First-principles data

Crystal & System & Functional & Remark & Initial-state chemical shift of the germanium 2p binding energy for one atom 2.6 Å from the centre of the defect, referenced to the perfect lattice [eV] & Initial-state contribution to the Ge 2p XPS binding-energy shift from the pristine crystal, averaged over 2 atoms 2.7 Å from the defect centre [eV] & Initial-state contribution to the Ge 2p XPS binding-energy shift from the pristine crystal, averaged over 3 atoms 3.0 Å from the defect centre [eV] & Initial-state contribution to the Ge 2p XPS binding-energy shift from the pristine crystal, averaged over 3 atoms 4.1 Å from the defect centre [eV] & Initial-state contribution to the Ge 2p XPS binding-energy shift from the pristine crystal, averaged over 2 atoms 4.2 Å from the defect centre [eV] & Initial-state ΔE$_{B}$(Ge 2p), defective minus perfect crystal, for a single atom 4.9 Å from the defect centre (lower signed value of 2 site types there) [eV] \\
\hline
diamond-cubic Ge & Ga-vacancy complex (Ga$_{\mathrm{Ge}}$–Vac$_{\mathrm{Ge}}$), at the experimental lattice parameters, charge state -3 & DFT-r2SCAN & such values missed their lab check; one k-point can split like atoms by about 0.3 eV & -1.03 & -1.03 & -0.71 & -0.74 & -0.77 & -0.66 \\